formula & functional & remark & Ti-N bond length within the adsorbate [Å] \\
\hline
Ti(HI)NI2 adsorbed on N/Ti-terminated TiN(100) & rev-vdW-DF2 & a bond is so stretched that an adsorbate may be little more than its pieces & 1.72 \\